Computed values

With HSE06 ΔSCF, we obtain for a Si atom (bonded to 1 H at 1.48 Å and 3 Si at 2.32 to 2.33 Å; bonded to the added H; 2.0 Å into the Si from the interface) at a Si vacancy with added 2 H (charge 0; 3.4 Å into the Si from the interface) in a stack of SiO2/Si(001) (model 3) (remark: atoms' shifts narrowly missed their lab check; one small model of the interface; the frozen core made Si's shifts 12% too large in test molecules) a Si 2p binding energy shift with respect to the same atom without the defect of 0.00 eV. With HSE06-D3(BJ) on r2SCAN+rVV10 geometries, we obtain for a parallel bilayer of MoSi2N4 midway between AbBcBbA BcCaCcB and AbBcBbA CaAbAaC stacking (at +4% biaxial strain, sites lettered from the bottom, anions in capitals) (remark: not checked against measurements; sensitive to the layer spacing, which this method didn't relax) a ΔE w.r.t. AbBcBbA BcCaCcB stacking of 22.71 meV per unit cell. Calculations on mercury incorporated on the gallium sublattice in GaN (charge 0, spin 1/2, about Cs symmetry, nucleus: Ga with 4 N at 1.92 to 1.95 Å, 4.79 Å from the atom with the most spin, mean of 2 alike) with HSE06 hybrid DFT (remark: the isotropic part lacks core polarization) yield a ⁶⁹Ga A-tensor eigenvalue of least magnitude of -8.35 MHz, an intermediate-magnitude principal value of the ⁶⁹Ga hyperfine tensor of -10.3 MHz and a principal value of A(⁶⁹Ga) with the greatest magnitude of -10.9 MHz. With HSE06 ΔSCF on r2SCAN geometries, we obtain for Al on In's site next to Zr on In's site in bixbyite In2O3 in Ia-3 (charge +1, on the In site with 6 O at 2.18 Å and the In site with 6 O at 2.13 to 2.23 Å, atom: O with 1 Al at 2.03 Å, 1 Zr at 2.08 Å and 2 In at 2.30 to 2.32 Å, 2.0 Å from the defect) (remark: such values missed their lab check) an O 1s core-level shift relative to the perfect crystal of 0.38 eV.